First-principles data

Calculations on Ga2In2N5Sc (Imm2) with HSE06 yield a formation energy from the elements of -0.48 eV atom⁻¹.
Calculations on C4TaTi2V3 (C2) with r²SCAN yield a formation energy from the elements of -0.76 eV atom⁻¹.